Simulation summary

formula & symmetry & case & method & lowest optical phonon at the zone centre (negative if imaginary) [cm⁻¹] \\
\hline
MgZnSe2 & Pmn21 & - & hybrid DFT (HSE06) & 47.54 \\
CuLiO4Sr2 & P4/mmm, no. 123 & lattice fixed to that of LiSr2AgO4 & hybrid DFT (HSE06) & -77.65 \\